Calculated properties

PET-OMAD-S (machine-learned potential) predicts that monoclinic Cu2SiSe3 (Cm, #8) (Cm-type order, 50% pairs of dissimilar atoms) has a K0 of 68 GPa.